First-principles data

With SG4, we obtain for the AlCuRhSc (110) surface (space group F-43m, cubic) (6.5 Å thick film) (remark: doubtful: it includes the strain energy of another functional's geometry) a surface energy of 1.6 J/m^2.

Calculations on the MoRhTaTi (110) surface (space group F-43m, cubic) (8.8 Å thick film) with HSE06 hybrid DFT (remark: doubtful: it includes the strain energy of another functional's geometry) yield a surface energy of 2.9 J/m^2.

Calculations on the IrNi<sub>4</sub>Sc<sub>5</sub> (110) surface (space group P4/mmm, tetragonal) (8.8 Å thick film) with MACE-MPA-0 (machine-learned potential) yield a surface energy of 1.2 J/m^2.

Calculations on the Fe<sub>3</sub>RuTi<sub>4</sub> (110) surface (space group P4/mmm, tetragonal) (8.4 Å thick film) with r2SCAN+rVV10 yield a surface energy of 3.2 J/m^2.

Calculations on the (10-10) surface of delafossite AgInO2 (space group R-3m) (4.7 Å film) with r2SCAN meta-GGA yield a surface energy of 1.7 J/m^2.

Calculations on the (100) surface of CaIrNiP2 (space group I-4m2) (7.9 Å film) with DFT (PBEsol) yield a surface energy of 1.2 J/m^2.

With MACE-MPA-0 (machine-learned potential), we obtain for the Al<sub>3</sub>Ga<sub>2</sub>O<sub>8</sub> (110) surface (space group C2/m, monoclinic) (14.5 Å thick film) a surface energy of 1.4 J/m^2.

Calculations on the Ga<sub>2</sub>GeSr<sub>2</sub> (010) surface (space group C2/m, monoclinic) (8.4 Å thick film) with PET-MAD-S 1.6 (machine-learned potential) yield a surface energy of 0.8 J/m^2.

With DFT (PBEsol), we obtain for the FeGaPt<sub>3</sub> (100) surface (space group C2/c, monoclinic) (4.4 Å thick film) a surface energy of 1.7 J/m^2.

Calculations on the GeTi<sub>3</sub> (010) surface (space group Cmcm, orthorhombic) (9.1 Å thick film) with r2SCAN+SOC (remark: doubtful: it includes the strain energy of another functional's geometry) yield a surface energy of 1.8 J/m^2.

Calculations on the S<sub>2</sub>SeZn<sub>3</sub> (10-10) surface (space group P31m, trigonal) (11.5 Å thick film) with SevenNet-0 (machine-learned potential) yield a surface energy of 0.4 J/m^2.

With DFT (PBEsol), we obtain for the Br<sub>3</sub>CsIn (10-10) surface (space group R-3, rhombohedral) (9.4 Å thick film) a surface energy of 0.1 J/m^2.

Calculations on the bcc elemental iron (110) surface (space group Im-3m, cubic) (7.9 Å thick film) with PET-OMat-S (machine-learned potential) yield a surface energy of 2.6 J/m^2. In the lab, Fe (δ, Im-3m) shows a mean surface energy of 2.08 J/m² (polycrystal).

Calculations on the GeN<sub>2</sub>Sr (001) surface (space group P2<sub>1</sub>/c, monoclinic) (13.1 Å thick film) with SCAN+rVV10 (remark: doubtful: it includes the strain energy of another functional's geometry) yield a surface energy of 1.4 J/m^2.

Calculations on the (100) surface of ZrTiAs (space group I4/mmm) (3.7 Å film) with r2SCAN+SOC (remark: doubtful: it includes the strain energy of another functional's geometry) yield a surface energy of 2.0 J/m^2.

With HSE06 hybrid DFT, we obtain for the Ni<sub>2</sub>Ta<sub>3</sub> (110) surface (space group I4/mmm, tetragonal) (4.5 Å thick film) (remark: doubtful: it includes the strain energy of another functional's geometry) a surface energy of 2.5 J/m^2.

Calculations on the AsCuSe (100) surface (space group Pnma, orthorhombic) (17.4 Å thick film) with HSE06 hybrid DFT (remark: doubtful: it includes the strain energy of another functional's geometry) yield a surface energy of 0.3 J/m^2.

Calculations on the (010) surface of Al5PAsSb3 (space group Imm2) (4.2 Å film) with HSE06 hybrid DFT yield a surface energy of 0.6 J/m^2.

With r2SCAN+D4, we obtain for the ordered Mg<sub>0.25</sub>Zn<sub>0.75</sub>S<sub>0.25</sub>Se<sub>0.75</sub> (010) surface (space group Cm, monoclinic) (6.0 Å thick film) a surface energy of 0.6 J/m^2.

Calculations on the Ag<sub>5</sub>BaZn<sub>2</sub> (010) surface (space group Immm, orthorhombic) (7.6 Å thick film) with HSE06 hybrid DFT (remark: doubtful: it includes the strain energy of another functional's geometry) yield a surface energy of 0.7 J/m^2.

With PET-OMat-S (machine-learned potential), we obtain for the ordered GeS<sub>0.2</sub>Se<sub>0.6</sub>Te<sub>0.2</sub> (11-20) surface (space group R3m, rhombohedral) (7.9 Å thick film) a surface energy of 0.2 J/m^2.

With DFT (PBEsol), we obtain for the CoLaN<sub>3</sub> (100) surface (space group P-1, triclinic) (12.1 Å thick film) a surface energy of 0.6 J/m^2.

With DFT (PBEsol), we obtain for the Al<sub>2</sub>In<sub>2</sub>NP<sub>3</sub> (11-20) surface (space group P3m1, trigonal) (5.8 Å thick film) a surface energy of 0.8 J/m^2.

Calculations on the Ba<sub>3</sub>In<sub>2</sub>Pd<sub>7</sub> (100) surface (space group C2/m, monoclinic) (4.7 Å thick film) with AM05 (remark: doubtful: it includes the strain energy of another functional's geometry) yield a surface energy of 0.9 J/m^2.

Calculations on the Ni<sub>3</sub>Ti<sub>5</sub> (110) surface (space group P4/mmm, tetragonal) (6.3 Å thick film) with HSE06 hybrid DFT (remark: doubtful: it includes the strain energy of another functional's geometry) yield a surface energy of 2.0 J/m^2.

Calculations on the In<sub>2</sub>TaTi (110) surface (space group P4/mmm, tetragonal) (8.3 Å thick film) with r2SCAN meta-GGA yield a surface energy of 1.4 J/m^2.

Calculations on a Mn6CN2(11-20) slab (space group P-31m) (4.7 Å film) with DFT (PBEsol) yield a surface energy of 2.6 J/m^2.

Calculations on the L12 Co<sub>3</sub>Ti (311) surface (6.4 Å thick film) with r2SCAN meta-GGA (remark: doubtful) yield a surface energy of 2.6 J/m^2.

With r2SCAN meta-GGA, we obtain for the (10-10) surface of CaAg2Ga (space group R-3m) (3.9 Å film) a surface energy of 0.9 J/m^2.

With HSE06 hybrid DFT, we obtain for the (001) surface of Hf2CN (space group I41/amd) (9.1 Å film) (remark: doubtful: it includes the strain energy of another functional's geometry) a surface energy of 1.7 J/m^2.

With HSE06 hybrid DFT, we obtain for the Nb<sub>4</sub>Si<sub>3</sub>Ta (100) surface (space group I4/mcm, tetragonal) (10.0 Å thick film) (remark: doubtful: it includes the strain energy of another functional's geometry) a surface energy of 2.8 J/m^2.

With r2SCAN meta-GGA, we obtain for the (0001) surface of VCo2Ni (space group R-3m) (6.0 Å film) (remark: doubtful) a surface energy of 2.6 J/m^2.